Simulation summary

Ca₆SeS₅ (C2/m)
functional: GLLB-SC
hole effective mass (harmonic mean over directions): 0.597 mₑ

Y₈Ge₃TeSe₄ (R-3m), point defect Bᵢ⁰, simulation box of 32 atoms
functional: rMS-RPBEl
DOS within ~0.4 eV of E_F: 0.280 states/eV per atom

glaserite-type K₃YV₂O₈, point defect Cl_O (2-fold site), 4.17% Cl doping
functional: GGA-PBEsol
net spin magnetic moment per cell: 1.002 Bohr magnetons
maximum local spin moment: 0.799 Bohr magnetons

Mg₂SeI₂, point defect Te_Se in a sheet, 1 of 9 replaced
functional: vdW-DF3-opt1
EA: 3.79 eV